| Formula | Space group | System | Theory | Result |
|---|---|---|---|---|
| tetragonal BaPdGe3 | I4mm | at 1 GPa | LDA | electronic DOS in a window of about ±0.2 eV centered on the Fermi energy 0.362 states/eV per atom |
| SrHfF6 | R-3m | - | r²SCAN+D3(BJ)-ATM | heat of formation -4.12 eV/atom |